[r2SCAN meta-GGA] filled skutterudite LaPt₄Ge₁₂ (211) surface, terminated by Ge over Ge and Ge: vacuum work function = 4.7 eV